Simulation summary

Formula	Symmetry	System	Functional	Remark	¹¹B isotropic HFCC [MHz]	¹¹B anisotropic hyperfine constant b (A∥ = a + 2b) [MHz]	Boron-11 quadrupole coupling constant (QCC) [MHz]	N↑ − N↓ in the atom's Voronoi cell [electrons]
BN	#216	oxygen-sulfur pair (O_N–S_N), charge +1, spin 1/2, about Cs symmetry, nucleus: B with 4 N at 1.55 to 1.58 Å, 2.3 Å from the atom with the most spin, mean of 2 alike	DD-PBE0 on HSE06 geometries	this charge is never the stable one	13.3	-0.96	-0.36	0.024